Simulation summary

crystal; case; method; remark; result
Si0.5Ge0.5(100) passivated with OH on the Si end and H on the Ge end of every dimer, switching sides from one dimer to the next in the row; "N atom (in C6H18HfN3; bonded to 2 C and Hf; one of 3 alike) of the adsorbed product of the step O-H* + Hf(NMe2)4 → O-Hf(NMe2)3* + HNMe2, coverage 0.82 per nm²"; PBEsol ΔSCF on r2SCAN+rVV10 geometries; "not checked against measurements; one random arrangement of the alloy; the product may have lower forms"; N 1s CLS vs. the N site with one Hf and 2 C as bonded neighbours in gas-phase TDMAHf -0.56 eV
gas-phase ion-pair formation e⁻ + MoF5(NHtBu) → MoF4(NHtBu)⁺ + F⁻ + e⁻; -; ωB97M-V//ωB97X-D3(BJ); not checked against measurements; thermochemical reaction threshold ΔE(0 K) 8.57 eV
the aqueous cleavage of the Si-O bond of Si(OH)3-OH by F⁻ with NH4⁺; 3 further explicit waters, etchant at 1 mol/L, its parts already together, associative path; ωB97M-V/SMD//B3LYP-D4; this method missed its lab check; "ΔGRC relative to isolated reactants (T = 25 °C) 11.8 kJ/mol; Gibbs free energy of the first transition state (Si-F bond formation) relative to the separated reactants at 25 °C 42.9 kJ/mol; free energy ΔG of the reaction intermediate referenced to infinitely separated reactants (adduct, 25 °C) 24.9 kJ/mol; free-energy change from the separated reactants to the second transition state (Si–O bond scission accompanied by hydrogen transfer) at 25 °C 50.7 kJ/mol; relative Gibbs energy of the post-reaction complex (25 °C, separated reactants as zero) 26.7 kJ/mol"
a-Al2O3 slab with 7.2 surface OH per nm²; "reaction C2F3O2* + H* → CF3COOH at a full inhibitor layer of CF3COOH (bound by CF3COOH + OH* → C2O2F3* + H2O; 3.6 per nm²), 1.11 nm² cell"; transition-state theory on HSE06-D3(BJ)//r2SCAN+rVV10; "r2SCAN+rVV10 missed its lab check on layers' densities and losses; one patch of a glass that a learned potential made; the slab has a lower form"; "Arrhenius activation energy for the forward reaction (250 °C) 0.82 eV; base-10 logarithm of the forward rate constant in s⁻¹ at 250 °C 5.3; log10(k_rev/s⁻¹) at 250 °C 12.6; Ea for desorption of the gaseous product (Arrhenius, 250 °C) 0.68 eV; log10[k_des(product) (s⁻¹)] at 250 °C 10.9"